crystal & space group & system & functional & remark & result \\
\hline
reaction NiCl2* → NiCl* + Cl* on Ni-terminated δ-Ni2Si(100) (axes b < a < c) precovered with 3.8 N(CH3)2 per nm² & - & 1.05 nm² cell & harmonic transition-state theory on rev-vdW-DF2 & this method missed its lab check on clean surfaces' barriers; the surface itself rearranges; the layer rearranges into a higher form than its reference, and a lower one may exist & decadic logarithm of the forward rate coefficient in s⁻¹ at 200 °C 11.8; decadic logarithm of the forward rate coefficient in s⁻¹ at 300 °C 12.0; decadic logarithm of the forward rate coefficient in s⁻¹ at 400 °C 12.1; log10 of the reactive sticking coefficient at 300 °C, neglecting site blocking by the layer 0.0 \\
wurtzite GaN & - & As_N-Li_Ga complex, charge -1, spin 1/2, about C3v symmetry, nucleus: Ga with 3 N at 1.93 to 1.95 Å and 1 As at 2.30 Å, 2.3 Å from the atom with the most spin, mean of 3 alike & hybrid DFT (HSE06) & the isotropic part lacks core polarization & ⁶⁹Ga isotropic hyperfine coupling -5.92 MHz; anisotropic part (A∥ − a_iso)/2 of the ⁶⁹Ga hyperfine interaction 7.24 MHz \\
Ge4Se3S & P-1, #2 & H_i, an ordered alloy & r²SCAN+rVV10 with HSE06 band edges & a lower state may be missing & most positive stable charge 1 e; lowest thermodynamically stable charge state -1 e \\
hydroxylated m-HfO2(-111) termination (per nm²: 2.3 terminal OH, 2.3 μ-OH, 2.3 H2O) & - & N atom (in C6H18N3Sn; bonded to 2 C and Sn) of the adsorbed product of the step O-H* + Sn(NMe2)4 → O-Sn(NMe2)3* + HNMe2, coverage 0.76 per nm² & r²SCAN+rVV10 & the product may have lower forms & length of the N–C bond 1.45 angstrom; length of the N–Sn bond 2.07 angstrom; height above the topmost non-hydrogen atom of the adsorbate-free surface 2.5 angstrom \\
amorphous In-Ga-Zn oxide (In:Ga:Zn = 2:1:3) & - & O atom (bonded to 1 In and 3 Zn; 2.64 Å from the defect) at interstitial H (charge -1; as H on metal; nearest metals Ga at 1.6 Å, Zn at 1.9 Å, Zn at 3.1 Å, In at 3.2 Å and In at 3.3 Å) & HSE06 on r²SCAN geometries & such values missed their lab check; a learned potential made the glass; usually not the lowest form at this charge; includes a lasting rearrangement of the glass & oxygen-17 quadrupolar coupling C_Q -1.77 MHz \\
amorphous phase of In-Ga-Zn-O with 2:3:1 cation stoichiometry & - & Ga atom (bonded to 5 O; 3.59 Å from the defect) at an O vacancy (charge 0; the missing O was bonded to 1 In, 2 Ga and 1 Zn; nearest metals In at 1.6 Å, Ga at 1.7 Å, Ga at 2.3 Å, Zn at 2.8 Å and Ga at 3.4 Å) & LAK on r²SCAN geometries & such values missed their lab check; a learned potential made the glass & gallium-71 quadrupolar coupling C_Q 12.5 MHz \\
hafnium zirconium oxide HfZrO4 & Pc, #7 & N_O, on the O site with 2 Hf + 1 Zr neighbours at a mean 2.11 Å, net spin 1 μB at charge 0 and 0 μB at charge -1, in a metastable form at charge -1 & hybrid DFT (HSE06) & one charge is never the lowest (negative U); the host also self-traps holes; such values missed their lab check & 0 K emission peak width (FWHM) for capture of a VBM hole by the -1 charge state 0.54 eV \\
breakdown of CNH2 already adsorbed on platinum (111) into NH2* and adsorbed C & - & - & harmonic transition-state theory on RPBE//rev-vdW-DF2 & - & decadic logarithm of the forward rate coefficient in s⁻¹ at 200 °C -10.8; decadic logarithm of the forward rate coefficient in s⁻¹ at 300 °C -6.7; decadic logarithm of the forward rate coefficient in s⁻¹ at 400 °C -3.9; log10 of the reverse rate constant in s⁻¹ at 300 °C, per site at unit coverages 3.8 \\